Au2MnSn [P4/mmm] by r²SCAN => main component V_zz of the EFG tensor at Au -10.9 ×10²¹ V/m², asymmetry parameter η of the Au EFG tensor 0.00, Au quadrupolar coupling magnitude 144 MHz, maximum gold nuclear quadrupole resonance (NQR) frequency 72.0 MHz
InAl3N4 [Cm] by r²SCAN (remark: signs depend on the cell's orientation) => EO coefficient r62 -0.45 pm/V, EO coefficient r23 -0.45 pm/V, EO coefficient r42 -0.32 pm/V, EO coefficient r31 0.26 pm/V
SrSbTe2F [P4/nmm] by r²SCAN+rVV10 => main component V_zz of the EFG tensor at Sb -6.54 ×10²¹ V/m², asymmetry parameter η of the Sb EFG tensor 0.00
GexIr1−xO2 (x = 0.5) [P42/mnm], random alloy by r²SCAN => average sphere-integrated spin moment magnitude per Ir atom 0.18 Bohr magnetons
In2GaVO6 [R3] by r²SCAN+SOC => V orbital moment for magnetization along [0.10 0.05 1] -0.025 Bohr magnetons, V orbital moment for magnetization along [0.01 1 0] -0.035 Bohr magnetons
monoclinic HfO2, H interstitial defect next to an O self-interstitial (H_i–O_i) by HSE06 => E_b (H_i⁺ + O_i²⁺ -> (H_i-O_i)³⁺, positive means attraction) -0.25 eV
KY3F10 [Fm-3m], K self-interstitial (K_i), in the growth regime where the defect forms most readily by r²SCAN with HSE06 band edges => defect formation energy with E_F halfway between the VBM and CBM -0.94 eV
BaEu2(PO4)2 [R-3m] by r²SCAN+SOC => Eu orbital moment for magnetization along the c axis -0.007 Bohr magnetons, orbital moment μ_L of Eu for spins parallel to the a axis -0.012 Bohr magnetons
Au2HfBr6 [C2/c], 197Au Mössbauer spectrum by r²SCAN+rVV10 => Au quadrupole splitting -3.26 mm/s, main component V_zz of the EFG tensor at Au -30.4 ×10²¹ V/m², asymmetry parameter η of the Au EFG tensor 0.26
Rh2In9 [P21/c] by r²SCAN => E above hull 4 meV per atom
W2CoRh [P4/mmm] by r²SCAN+SOC => m_orb(Co) for M ∥ [110] 0.098 Bohr magnetons
NiAuI4 [C2/m] by r²SCAN+U+rVV10 => Ni-site μ_spin magnitude (incl. SOC) 1.52 Bohr magnetons, Au-site μ_spin magnitude (incl. SOC) 0.24 Bohr magnetons
Ti5CrMn4 [P4/mmm] by r²SCAN => electron occupation of the 3d subshell per titanium atom 2.9, band center ε_3d − E_F of occupied Ti states -1.75 eV, electron occupation of the 3d subshell per chromium atom 5.0, band center ε_3d − E_F of occupied Cr states -2.36 eV, electron occupation of the 3d subshell per manganese atom 5.9, band center ε_3d − E_F of occupied Mn states -1.71 eV
YMn3Ni2 [Amm2] by r²SCAN => V/N 15.7 Å3/atom
CaIn6 [P4/nbm] by r²SCAN => E above hull 19 meV per atom
Mn3RhPd12 [P4/mmm] by r²SCAN+SOC => Rh orbital moment for magnetization along the c axis 0.113 Bohr magnetons, orbital moment μ_L of Rh for spins parallel to the a axis 0.138 Bohr magnetons
melt-quenched amorphous CoZrP (atomic ratio Co:Zr:P = 71:7:22) by r²SCAN (remark: a learned potential made the glass; the density missed its lab check) => mean coordination by solid-angle shells 11.860, mean bond length by solid-angle shells 2.536 Å
C12H10Br3N3O2 [P-1] by r²SCAN+rVV10 shifted to the HSE06 gap => direct optical absorption coefficient α at λ = 589 nm 14 per μm
AuSn4Sb2 [C2/m] by r²SCAN+rVV10 => main component V_zz of the EFG tensor at Au -10.9 ×10²¹ V/m², asymmetry parameter η of the Au EFG tensor 0.47, Au quadrupolar coupling magnitude 144 MHz, maximum gold nuclear quadrupole resonance (NQR) frequency 74.8 MHz
Tl3Hg2PaSe6 [C2/m] by r²SCAN+rVV10 => main component V_zz of the EFG tensor at Hg -45.3 ×10²¹ V/m², asymmetry parameter η of the Hg EFG tensor 0.01, Hg quadrupolar coupling magnitude 424 MHz, maximum mercury nuclear quadrupole resonance (NQR) frequency 212 MHz, asymmetry parameter η of the Pa EFG tensor 0.23
Sb(01-12)/monolayer BiOBr by r²SCAN+rVV10 => interfacial spacing 3.453 Å
W3Sr–amorphous SiO2 interface by r²SCAN (remark: a learned potential made the glass) => unrelaxed W_ad 1.943 J m-2
La5AuAl19 [I4mm], 197Au Mössbauer spectrum by r²SCAN => Au quadrupole splitting 0.15 mm/s
Ni2RhIr2 [C2/m], 193Ir Mössbauer spectrum by r²SCAN => Ir quadrupole splitting 0.51 mm/s, main component V_zz of the EFG tensor at Ir 2.93 ×10²¹ V/m², asymmetry parameter η of the Ir EFG tensor 0.91